Computed values

C on O's site with added H near the interface of amorphous HfO2 on amorphous InGa3Zn2O8 (6.8 Å into the amorphous InGa3Zn2O8 from interface 2) was studied in HSE06 (remark: one site in one model; one charge is only metastable; includes a wider rearrangement of the stack; an unsure charge correction; this method missed its lab check), where its transition level above valence band of amorphous InGa3Zn2O8 (+3/+2) equals 4.07 eV. V_O with added N near the a-Al2O3/a-InGa3Zn2O8 interface (z = 0.4 Å into amorphous Al2O3, with z = 0 at interface 2) was studied in TASK (remark: one site in one model; the defect moves or rebonds away from this site; includes a wider rearrangement of the stack; an unsure charge correction; the same calculation in HSE06 missed its lab check), where its transition level above valence band of amorphous InGa3Zn2O8 (+5/+4) equals 0.92 eV.